YAgCu(110) (I4mm) (d$_{slab}$ = 7.5 Å) was studied in PBEsol, where its surface energy per unit area equals 1.09 J m-2.

Mg$_{3}$Rh$_{2}$Zn$_{4}$(100) (C2/m) (d$_{slab}$ = 4.2 Å) was studied in BLYP (remark: doubtful: it includes the strain energy of another functional's geometry), where its surface energy per unit area equals 1.16 J m-2.